First-principles data

| Crystal | Space group | Method | Average DOS within approximately ±0.2 eV of the Fermi level [states/eV per atom] | Average electron speed at the Fermi level [10⁵ m/s] | Spin polarization near the Fermi level [%] | Highest spin moment of any atom [μB] | observed |
|---|---|---|---|---|---|---|---|
| Ni | Fm-3m | rSCAN | 1.293 | 3.411 | -77.57 | 0.724 | ordered moment 0.6 μB (fcc, for Ni, 0 K, neutron diffraction) |